{"formula": "C-type yttrium oxide", "case": "defect pair of germanium replacing yttrium and the yttrium vacancy (GeY–VY), charge -1, spin 1/2, on the Y site with 6 O at a mean 2.28 Å and the Y site with 6 O at a mean 2.28 Å, about C1 symmetry, nucleus: O with 2 Y at 2.21 to 2.22 Å, with the most spin", "xc": "r2SCAN on HSE06 geometries", "remark": "this charge is never the stable one", "nuclear quadrupole coupling constant of ¹⁷O [MHz]": -15.3, "Voronoi atomic spin population ρ [electrons]": 0.851}
{"formula": "HZO (HfZrO4)", "sg": "Pc", "case": "defect pair of carbon replacing oxygen and scandium replacing hafnium (CO–ScHf), polar orthorhombic phase, Hf and Zr in alternate (001) planes, charge +1, at a 3-fold site of O, C1 symmetry, atom: the defect's C, with 2 O, 1 Zr, 1 Sc and 1 Hf as neighbours", "xc": "r2SCAN", "remark": "the structure may be metastable in r2SCAN; the ground state's spin is unsure", "maximum eigenvalue of the atom's 3×3 on-site Hessian block (all other atoms frozen) [eV/Å²]": 28.3, "self-force constant along the middle principal axis with the rest of the lattice frozen [eV/Å²]": 19.6, "minimum principal value of the onsite force-constant tensor Φii (all other atoms clamped) [eV/Å²]": 8.09}
{"formula": "zirconium substituted for copper at the (112)[1-10] symmetrical tilt grain boundary in theta-CuAl2", "case": "0.83 nm² per solute atom", "xc": "r2SCAN", "remark": "not checked against measurements; may depend strongly on the coverage; the fracture surfaces are metastable", "solute-induced change in the work of separation per solute atom in the Rice-Wang model, lowest-energy site on either fracture surface (negative = embrittling) [eV]": -0.31, "Δ(2γ_int), solute at its most stable site on either fracture surface [J/m2]": -0.06, "fracture-surface segregation energy, lowest over the sites of both surfaces, relative to substitutional solute in bulk CuAl2 (negative = attractive) [eV]": -2.33}
{"formula": "bare amorphous Al2O3 surface", "case": "ligand transfer O* + BBr3 → O-BBr2* + Br*, which hands Br to a top Al atom (originally bonded to 3 O), A = 1.11 nm² per surface cell", "xc": "r2SCAN+rVV10", "remark": "not checked against measurements; no saddle was found; one patch of a glass that a learned potential made; the barrier from the intact adsorbed state is unknown", "reaction barrier with respect to the path's starting point [eV]": 0.00}
{"formula": "amorphous In-Ga-Zn oxide (In:Ga:Zn = 2:1:3)", "case": "In atom (bonded to 6 O at 2.05 to 2.38 Å), defect-free, quenched sample 7", "xc": "LAK on r2SCAN geometries", "remark": "such values missed their lab check, which had only other elements; a learned potential made the glass; the sign means little, as η is near 1", "¹¹⁵In quadrupole coupling C_Q (eQV_zz/h) [MHz]": -134}
{"formula": "hafnium silicate (HfSiO4)", "sg": "I41/amd", "case": "defect pair of aluminum replacing silicon and fluorine replacing oxygen (AlSi–FO), charge 0, atom: F with 1 Al at 1.76 Å and 2 Hf at 2.18 to 2.43 Å, part of the defect", "xc": "HSE06 ΔSCF on r2SCAN geometries", "remark": "such values missed their lab check, which had only other elements", "F 1s core-level shift with respect to F_O in the +1 charge state [eV]": -1.17}
{"formula": "hydrolysis of the Si–Cl bond in Si(SiH3)3–Cl (a cluster model of halogen-etched silicon) in aqueous solution", "case": "direct reaction in pure water with 6 more waters included explicitly, no intermediate adduct", "xc": "r2SCAN-D4/SMD//B3LYP-D4", "remark": "this method missed its lab check; the change with temperature is unreliable", "log10(k_Eyring/s⁻¹) per bond at 80 °C in pure water": 6.5, "log10(k_Eyring/s⁻¹) per bond at 160 °C in pure water": 6.1}
{"formula": "amorphous In2O3", "case": "O atom (neighbours In at 2.20 Å (which has 6 O), In at 2.21 Å (6 O), In at 2.23 Å (6 O), In at 2.31 Å (6 O)), defect-free, quenched sample 6, 1 eV broadening, energy scale calibrated to ZnO's measured peak", "xc": "LAK with a full core hole on r2SCAN geometries", "remark": "not checked against measurements; a learned potential made the glass", "absolute height of the 1st of 3 peaks in the oxygen K-edge absorption spectrum [Mb]": 1.10, "O K-edge XAS intensity at the top of peak 2 of 3 (as a cross section) [Mb]": 0.81, "oxygen K-edge X-ray absorption cross section at peak 3 of 3 [Mb]": 0.35}